## beta-silicon nitride, C_Si–V_N complex, N site, CN = 3 (Si), d_avg = 1.73 Å, M = 0 μB (q = +1), 1 μB (q = 0)
HISS results
mass-weighted atomic displacement between the relaxed +1 and 0 charge states: 1.08 amu^½ Å
max. atomic displacement, +1/0: 0.21 angstrom

## surface reaction MoF6* → MoF5* + F* over Si-terminated Mo3Si(110) with a preadsorbed F density of 14.8 per nm², supercell area of 1.35 nm²
rev-vdW-DF2 results
remark: the layer has a lower arrangement that the search missed; the saddle has no imaginary mode on a rigid slab; the surface itself rearranges; the layer rearranges into a higher form than its reference, and a lower one may exist; may include a further rebuilding of the surface
dTS(Mo-F), breaking bond: 3.18 angstrom
transition-state net Bader charge of the adsorbate: -1.05 e
ZPE correction to Ea,fwd: -0.02 eV

## bare Cu(100), Cl atom (in ClH2Si; bonded to Si) of the adsorbed product of the step SiH2Cl2 → SiH2Cl* + Cl*, coverage 0.99 per nm²
r2SCAN+rVV10 results
remark: the product may have lower forms
bond distance R(Cl–Si): 2.07 angstrom
height along the surface normal, measured from the adsorbate-free slab's topmost heavy atom: 3.5 angstrom

## conversion of surface-bound Al(CH3)2 and RhCl(CO)2 into surface-bound Al(CH3)2Cl and Rh(CO)2 on Rh(211)
harmonic transition-state theory on optB88-vdW//rev-vdW-DF2 results
remark: the same calculation in rev-vdW-DF2 missed its lab check on barriers; further bonds break past the saddle
log10 of the forward rate constant in site⁻¹ s⁻¹ at 200 °C and unit coverages: 10.4
log10 of the forward rate constant in site⁻¹ s⁻¹ at 300 °C and unit coverages: 10.7
log10 of the forward rate constant in site⁻¹ s⁻¹ at 400 °C and unit coverages: 10.9
log₁₀(k_−1/s⁻¹), reverse step, per site with θ = 1 for each reacting adsorbate, T = 300 °C: 9.1

## In-Ga-Zn oxide (amorphous, 2:1:3 metal atomic ratio), O atom (neighbours Ga at 1.82 Å (which has 5 O), In at 2.09 Å (5 O), In at 2.17 Å (5 O)), melt-quench model no. 2, without defects, 1 eV smearing, energy calibration from the experimental ZnO peak position
r2SCAN with half a core hole results
remark: such values missed their lab check; a learned potential made the glass
leading-edge position of the O K-edge XAS at σ_abs = 0.25 Mb: 531.53 eV
absorption-weighted mean photon energy ⟨E⟩ at the O K edge from 528 to 548 eV: 539.09 eV
oxygen K-edge absorption peak energy (1st of 3 peaks): 534.5 eV
O K-edge absorption peak energy (2nd of 3 peaks): 538.7 eV
energy position of peak 3 of 3 in the O K-edge absorption spectrum: 541.5 eV

## the reaction SiH3Cl* → SiH3* + Cl* on Si-terminated NiSi2(111) precovered with 1.7 PF3 per nm², 1.15 nm² cell
rev-vdW-DF2 results
remark: this method missed its lab check on clean surfaces' barriers; an adsorbed state may be short-lived; only an estimate, as no saddle converged
reverse Ea relative to isolated adsorbed products: 1.47 eV

## amorphous HfO2 with 6.7 OH per nm², band of the Mo-O stretch of O bonded to Mo (one mode per cell) at the reacting site after the step O-H* + MoO2Cl2 → O-MoO2Cl* + HCl, 1.2 nm² cell
rev-vdW-DF2 results
remark: such values missed their lab check in r2SCAN+rVV10; one small patch, and a learned potential made the glass; the product may have lower forms
harmonic vibrational frequency: 984 cm-1

## ordered GeSe0.75S0.25 (P-1, triclinic), Au_i center, ordered compound, μi set to the pure elements
r2SCAN+rVV10 with HSE06 band edges results
remark: a lower state may be missing; not checked against measurements
defect formation energy at mid-gap: 1.35 eV
equilibrium charge state for a mid-gap Fermi level: 1 e

## β-Ga2O3 (C2/m), Be on Ga's site next to Si on Ga's site, charge +1, spin 1/2, on the Ga site with 4 O at a mean 1.84 Å and the Ga site with 4 O at a mean 1.84 Å, about Cs symmetry, nucleus: Ga with 4 O at 1.83 to 1.87 Å, 3.37 Å from the atom with the most spin, mean of 2 alike
DD-PBE0 on HSE06 geometries results
remark: the isotropic part lacks core polarization
Fermi contact term for ⁶⁹Ga: -2.67 MHz
b(⁶⁹Ga) (axial hf term, A∥ = a + 2b): 0.43 MHz

## Zn_Si near the a-SiO2/a-InGaZnO4 interface, 0.5 Å deep in the a-SiO2 layer measured from interface 2, bonded to 4 O
HSE06 results
remark: one site in one model; includes a wider rearrangement of the stack; not converged with the cell's size; this method missed its lab check
(-1/-2) charge transition level above the a-InGaZnO4 VBM: 1.45 eV
E_CBM(a-InGaZnO4) − ε(-1/-2): 1.18 eV
(-1/-2) charge transition level above the a-SiO2 VBM: 2.57 eV
E_CBM(a-SiO2) − ε(-1/-2): 4.90 eV

## Ruddlesden-Popper-type Ba4Zr3O10, (001) film, +2% biaxial strain, Cmce, axes of the ideal Ruddlesden-Popper cell with a ≤ b
PBEsol results
remark: not checked against measurements; its symmetry isn't settled
a: 4.266 angstrom
b-axis lattice constant: 4.266 angstrom
lattice parameter c: 29.610 angstrom
formula-unit volume: 269.43 Å^3
average bond angle at the anions bridging octahedra: 173.2 degrees

## amorphous CaMgSi2O6, one triplet O2 molecule, at one cell's bottleneck, in a ring of 2 Ca, 1 Mg, 4 Si and 7 O atoms, centred 2.2 Å from the nearest atom of the undisturbed glass, closest contact O to O 2.40 Å
r2SCAN+rVV10 results
remark: not checked against measurements; a learned potential made the glass; bonds of the glass change; the search can miss sites where the gas takes an electron or reacts
activation energy for permeation, from the gas phase to the top of the easiest path through the glass: 1.24 eV
percolation barrier for diffusion through the glass, measured from the deepest site: 1.58 eV
zero-point energy (ZPE) correction to the energy barrier for permeation: 0.05 eV

## C (Fd-3m), interstitial Cu at the intrinsic stacking fault on (111), charge +1, relative to its lowest site in the bulk
r2SCAN (VASP) results
remark: not checked against measurements
E_seg (1.1 Å from the fault midplane, coordinated by 6 C): -1.180 eV
E_seg (2.6 Å from the fault midplane, coordinated by 6 C): 0.069 eV
E_seg (2.9 Å from the fault midplane, coordinated by 10 C): 0.043 eV
E_seg (3.3 Å from the fault midplane, coordinated by 10 C): 0.000 eV
E_seg (5.0 Å from the fault midplane, coordinated by 10 C): 0.022 eV
E_seg (9.4 Å from the fault midplane, coordinated by 10 C): 0.019 eV

## periodic (110) heterostructure of alternating SrZrO3 and BaZrO3 perovskite layers, 1/1 cation-plane stacking, stress-free, P42mc, pseudocubic a ≤ b
LDA results
remark: not checked against measurements; functionals disagree on whether it's polar; the cell is polar, so this may be a frozen ferroelectric's response
P_ionic from formal oxidation states: 4.6 μC/cm²

## α-cristobalite SiO2(101) surface with 4.9 single silanol groups per nm², O atom (in C3H9O4Si; bonded to C and Si; accepting an H bond from O) of the adsorbed product of the step O-SiHMe(OEt)* + O3 → O-SiMe(OEt)(OOOH)* (earlier: SiHMe(OEt)2 binds at O-H and loses OEt as EtOH), coverage 0.61 × 10¹⁴ cm⁻²
r2SCAN+rVV10 results
remark: the product may have lower forms
bond distance R(O–C): 1.45 angstrom
bond distance R(O–Si): 1.64 angstrom
length of the hydrogen bond accepted from oxygen, measured between H and the acceptor: 1.72 angstrom
height along the surface normal, measured from the adsorbate-free slab's topmost heavy atom: 1.3 angstrom

## 6-layer MoS2 with AbA BcB CaC AbA BcB AbA stacking, stacking sequence read from the bottom up, capital letters denote anions
r2SCAN+rVV10 results
remark: not checked against measurements
layer-resolved CBM weight (layer 5, numbered bottom to top): 0.00 %
layer-resolved CBM weight (layer 6, numbered bottom to top): 0.00 %

## gallium arsenide, W_Ga center, charge -1, atom: As with 1 W at 2.43 Å and 3 Ga at 2.46 Å, 2.4 Å from the defect
HSE06 ΔSCF on r2SCAN geometries results
remark: such values missed their lab check; one k-point can split like atoms by about 0.3 eV
As 3d binding energy shift with respect to the pristine bulk: -0.59 eV

## A-lanthana, N_O–N_O complex, charge -1, spin 1/2, on the O site with 6 La at a mean 2.73 Å and the O site with 4 La at a mean 2.39 Å, about Cs symmetry, nucleus: La with 6 O at 2.37 to 2.76 Å and 1 N at 2.75 Å, 2.75 Å from the atom with the most spin
HSE06 results
remark: this charge is never the stable one
integrated spin magnetization in the atom's Voronoi volume: -0.003 electrons
d-orbital spin population in the atom's PAW sphere: -0.002 electrons

## second transition state in the aqueous oxidation of the Si-Si bond of Si(AsH2)(SiH3)(OH)-SiH3 (a cluster model of silicon with arsenic) by H2O2, 3 further explicit waters, etchant at 1 mol/L, multistep oxidation; at this point: H transfer
ωB97M-V/SMD//B3LYP-D4 results
Wiberg bond index of the Si–Si bond to the leaving group: 0.91
IAO atomic charge at the Si centre: 0.79 e
partial charge on the leaving silicon from intrinsic atomic orbital analysis: 0.34 e

## tantalum hemicarbide (P-3m1, trigonal), vacancy-mediated migration of Sc, on the Ta sublattice, in a pair with one Ta vacancy
r²SCAN results
remark: this method missed its lab check
activation energy of diffusion at a fixed vacancy concentration: 3.22 eV

## In-Ga-Zn oxide (amorphous, 3:2:1 metal atomic ratio), In atom (with a share of the trapped electrons; neighbours O at 2.15, 2.17, 2.29 and 2.44 Å; nearest metal Zn at 2.75 Å; 3.81 Å from the defect) at interstitial H (charge -1; as a hydroxyl; nearest metals Zn at 2.4 Å, Ga at 2.4 Å, Ga at 2.5 Å, Ga at 2.7 Å and In at 2.9 Å)
r²SCAN results
remark: not checked against measurements; a learned potential made the glass; metals trap two of the electrons, and in HSE06 such forms are almost never as stable as charge +1; includes a lasting rearrangement of the glass; without the cell's charged background, about 0.2 eV higher per unit of positive charge; with the core hole its sign may differ
ΔEB(In 1s, initial state) with respect to the pristine-film In average: 0.63 eV
initial-state ΔBE(In 1s) vs. the same atom without the defect: 0.45 eV

## bare (100) face of TiN, N atom (in C4H10N; bonded to 2 C, and to Ti of the surface) of the adsorbed product of the step Ta(NtBu)(NEt2)3 → Ta(NtBu)(NEt2)2* + NEt2*, coverage 0.86 × 10¹⁴ cm⁻²
RPBE ΔSCF on r2SCAN+rVV10 geometries results
remark: its lab check passed, but had no case like this; the product may have lower forms; the hole is probably overscreened in this small cell
N 1s core-level binding energy relative to EF (calibrated against one experimental peak): 397.82 eV
XPS chemical shift of N 1s from the substrate component: 0.60 eV

## H_O (one H on an O site) in amorphous SnO2, mean value over the sites
HSE06 (relaxed in HSE06) + transition-state theory with r2SCAN prefactors results
remark: a learned potential made the glass; not checked against measurements; in r2SCAN it would probably ionise first at some sites
log10(k/s⁻¹) of the lowest-barrier metal-to-metal H hop at 100 °C, q = +1: -7.6
log10(k/s⁻¹) of the lowest-barrier metal-to-metal H hop at 250 °C, q = +1: -1.6
log10(k/s⁻¹) of the lowest-barrier metal-to-metal H hop at 400 °C, q = +1: 1.8

## anatase TiO2 with 4 Zn for Ti and 8 Sb for Ti in 12 formula units, lowest arrangement found, stress-free, space group Cm, the ideal anatase cell's axes a ≤ b
r2SCAN+rVV10 results
remark: this method missed its lab check
a-axis soft-mode frequency: 268 cm-1
soft-mode frequency along the b axis: 243 cm-1
soft TO mode frequency for E ∥ c: 270 cm-1
Δε_soft/ε_ion along a: 0.28
soft-mode dielectric strength normalised to the sum over all polar phonons (E ∥ b): 0.11
soft-mode fraction of the ionic dielectric constant along c: 0.12

## As dangling bond (back-bonded to two Ga and one In) near the Al2O3/In0.5Ga0.5As(110) interface, 1.0 Å into the In0.5Ga0.5As from interface 1, the upper (110) face of In0.5Ga0.5As against Al2O3, total charge +1, reaction: As-H → bare As + H in a nearby bond
r²SCAN results
remark: one path at one site in one model; the bonds that change differ from those named; more than one step, with one saddle converged; not checked against measurements
energy of the transition state relative to the neutral passivated site alone and a hole at the valence-band edge of In0.5Ga0.5As: 1.28 eV

## the first intermediate in the aqueous cleavage of the Si-Si bond of SiH2-Si on an edge of a ten-atom cage cut from silicon and capped with H, as on a (100) face (a cluster model of silicon) by NH2O⁻, 3 further explicit waters, etchant at 1 mol/L, associative path; at this point: adduct
ωB97M-V/SMD//B3LYP-D4 results
Wiberg bond index of the Si–Si bond to the leaving group: 0.94
IAO atomic charge at the Si centre: 0.53 e
partial charge on the leaving silicon from intrinsic atomic orbital analysis: -0.03 e
Wiberg bond order of the new Si–O bond: 0.38

## orthorhombic germanium selenide, Pd_Ge center, using elemental reference phases for the atomic chemical potentials
HSE06 results
remark: a hybrid suits this metal reservoir poorly; not checked against measurements
defect formation energy at mid-gap: 0.25 eV
equilibrium charge state for a mid-gap Fermi level: -1 e
formation energy in the 0 charge state with the Fermi level at the valence band maximum: 0.32 eV
formation energy in the -1 charge state with the Fermi level at the valence band maximum: 0.93 eV
formation energy in the -2 charge state with the Fermi level at the valence band maximum: 1.80 eV

## chlorine substituting for oxygen in amorphous indium gallium oxide with In:Ga = 2:1, mean value over the sites
HISS + transition-state theory with r2SCAN prefactors results
remark: a learned potential made the glass; not checked against measurements; a lower hop is often missed; one hop doesn't show how mobile it is
log10 ν for the lowest-barrier Cl move to another site, ν in s⁻¹, q = +1, at 100 °C: -10.7
log10 ν for the lowest-barrier Cl move to another site, ν in s⁻¹, q = +1, at 250 °C: -4.0
log10 ν for the lowest-barrier Cl move to another site, ν in s⁻¹, q = +1, at 400 °C: -0.2

## gaseous P(NEt2)2(OH), name: bis(diethylamino)(hydroxy)phosphine
G0W0@ωB97X-D3(BJ)//ωB97X-D3(BJ) results
remark: not checked against measurements
negative of the energy of occupied level 27 relative to vacuum, counted from the highest, degenerate levels grouped: 28.2 eV
negative of the energy of occupied level 28 relative to vacuum, counted from the highest, degenerate levels grouped: 31.2 eV

## cobalt (P6_3/mmc, hexagonal), fully relaxed (11-20)[0001] shear deformation
PBEsol results
remark: past the first instability in PBEsol
strain energy at 12.2% shear strain: 48.9 meV atom⁻¹
strain energy at 14% shear strain: 61.5 meV atom⁻¹
strain energy at 15.5% shear strain: 72.7 meV atom⁻¹
strain energy at 17.5% shear strain: 87.6 meV atom⁻¹
strain energy at 21% shear strain: 109.8 meV atom⁻¹

## layer of adsorbed 2,4-pentanedionate on the Al-terminated (100) facet of NiAl, 1.49 nm² cell, acac: acetylacetonate
rev-vdW-DF2 results
remark: not checked against measurements
E_f/adsorbate (mean) at 0.7 per nm², gas references CH4, H2O and H2: 1.72 eV
E_f/adsorbate (mean) at 1.3 per nm², gas references CH4, H2O and H2: 1.78 eV
E_f/adsorbate (mean) at 2.0 per nm², gas references CH4, H2O and H2: 1.81 eV
E_f/adsorbate (mean) at 2.7 per nm², gas references CH4, H2O and H2: 1.85 eV
E_f/adsorbate (mean) at 3.3 per nm², gas references CH4, H2O and H2: 2.22 eV

## one adsorbed W atom on an Hf(0001) substrate
PBEsol results
remark: the same calculation in r2SCAN+rVV10 missed its lab check on barriers; the search for paths was incomplete; functionals disagree on its spin
E_exch, barrier for swapping with a top-layer atom: 0.819 eV